DFT results

With rigid-ion Morse (force field), we obtain for GeO₂ (germanium oxide) [#141] an energy relative to the P6222 structure of -2.53 meV/atom.

Calculations on tetragonal tungsten silicide with r²SCAN (remark: doubtful: it includes the strain energy of another functional's geometry) yield an energy relative to the P6222 structure of -71.15 meV/atom.

With PBE, we obtain for fluorite-type silicon(IV) oxide [#225] an energy relative to the P6222 structure of 1251 meV/atom.